Computed values

Mo3PtSe8 (space group R-3) by MACE-MPA-0 (machine-learned potential) -> compression modulus 112 GPa
CaScGa (space group P4/nmm, No. 129) by HSE -> compression modulus 44 GPa
TaPd2Al (space group P4/mmm, No. 123) by PET-OMat-S (machine-learned potential) -> compression modulus 176 GPa
AlNbO4 (aluminum niobate) (space group Cmmm, No. 65) by SevenNet-l3i5+D3(BJ) (machine-learned potential) -> compression modulus 216 GPa
Ti2TaVC4 (space group R-3m, No. 166) by MACE-MPA-0 (machine-learned potential) -> compression modulus 310 GPa
ScSeCl (space group Pmmn, No. 59) by SevenNet-l3i5+D3(BJ) (machine-learned potential) -> compression modulus 35 GPa
Ba3CaBiTe2Br (space group Immm) by PET-OMat-S (machine-learned potential) -> compression modulus 26 GPa
IrPtSn4 (space group P4/mmm, No. 123) by SG4 -> compression modulus 124 GPa
ordered TiS1.25Te0.75 (space group P3m1, No. 156) by r2SCAN+D3(BJ) -> compression modulus 36 GPa
Ru3RhAu4 (space group C222) by PET-OMat-S (machine-learned potential) -> compression modulus 197 GPa
TiTa2Ge2Si4 (space group C222, No. 21) by MACE-MPA-0 (machine-learned potential) -> compression modulus 199 GPa
ScHOSe (space group P21/m) by GGA-PBEsol -> compression modulus 77 GPa
TlAlSSe (space group Pm) by PET-MAD-S 1.6+D3(BJ) (machine-learned potential) -> compression modulus 32 GPa
BeMgSi2As4 (space group I-42m) by PET-OMAD-S (machine-learned potential) -> compression modulus 69 GPa
SiGe13 (space group I-4m2, No. 119) by GGA-PBEsol -> compression modulus 69 GPa
Rb2TlI3 (space group Immm, No. 71) by GGA-PBEsol -> compression modulus 13 GPa
GaAlNP (space group P3m1, No. 156) by MACE-MPA-0+D3(BJ) (machine-learned potential) -> compression modulus 93 GPa
NaSbS2 (sodium antimony disulfide) (space group Pm, No. 6) by PET-OMat-S (machine-learned potential) -> compression modulus 22 GPa
La5YAu4Cd2 (space group I4mm, No. 107) by GGA-PBEsol -> compression modulus 67 GPa
K2Mg2SbP (space group P4mm, No. 99), 1 + 1 superlattice by PET-OMAD-S (machine-learned potential) -> compression modulus 25 GPa
TaMo3S4Se4 (space group P3m1) by r2SCAN+D3(BJ) -> compression modulus 55 GPa
TaMo5 (space group P-3m1, No. 164) by HSE -> compression modulus 275 GPa
LaIr3Ni2 (space group P6/mmm, No. 191) by PET-OMat-S (machine-learned potential) -> compression modulus 195 GPa
Zr2Nb4C3 (space group P-3m1, No. 164) by PET-OMAD-S (machine-learned potential) -> compression modulus 162 GPa
ordered PbS0.4Se0.6 (space group R-3m, No. 166) by GGA-PBEsol -> compression modulus 56 GPa
Ba2TiCuN (space group P4/mmm) by MACE-MPA-0 (machine-learned potential) -> compression modulus 39 GPa
Sc2TiGaC (space group P4/mmm, No. 123) by HSE -> compression modulus 126 GPa
KAuCdS2 (space group P2/c, No. 13) by GGA-PBEsol -> compression modulus 24 GPa
NbWVC3 (space group Cm, No. 8) by PET-OMAD-S (machine-learned potential) -> compression modulus 296 GPa
Hf2Ta3MoC6 (space group P-3m1, No. 164) by GGA-PBEsol -> compression modulus 313 GPa
BaRh3B2 (space group P6/mmm, No. 191) by HSE -> compression modulus 193 GPa
Ge5SnN8 (space group R-3m) by GGA-PBEsol -> compression modulus 218 GPa